Simulation summary

clean Ir(111) surface, surface Ir atom (bonded to 9 Ir, and to Sn of the adsorbate; level with the adsorbate-free surface's top heavy atom) beside intact adsorbed SnCl4, at a coverage of 0.98/nm²; RPBE ΔSCF on r²SCAN+rVV10 geometries (remark: its lab check passed, but had no case like this; partly dissociated, with a bond stretched by over 18%; at best metastable, as a reacted form is lower); core-level Ir 4f7/2 binding energy (from the Fermi level, calibrated to one measured line) 60.26 eV; core-level Ir 4f7/2 binding-energy shift (relative to the substrate's own line) -0.55 eV